DFT results

AlB2-type BaGa2
functional: rev-vdW-DF2
remark: doubtful: the pseudopotential, basis or grid may have caused an error
frequency of the highest optical mode at Γ in the computed cell: 222.0 1/cm

titanium dioxide (space group #227)
functional: r²SCAN
frequency of the highest optical mode at Γ in the computed cell: 1010 1/cm

BaPbMo2O8 (space group I-4)
functional: PET-OMat-S (machine-learned potential)
frequency of the highest optical mode at Γ in the computed cell: 814.5 1/cm
alloy formation enthalpy from the I41/a parent compounds PbMoO4 and BaMoO4: 6.318 meV/atom

KInH2 (space group #63)
functional: HSE
frequency of the highest optical mode at Γ in the computed cell: 1498 1/cm

lead titanate (space group #74)
functional: r²SCAN
frequency of the highest optical mode at Γ in the computed cell: 800.2 1/cm

MnAu3S4 (space group #121)
functional: HSE
remark: doubtful
frequency of the highest optical mode at Γ in the computed cell: 300.1 1/cm

cadmium chloride (space group #166)
functional: HSE06+D3(BJ)
frequency of the highest optical mode at Γ in the computed cell: 246.0 1/cm

chalcopyrite zinc germanium arsenide (space group #122)
functional: PBEsol+D3(BJ)
frequency of the highest optical mode at Γ in the computed cell: 278.9 1/cm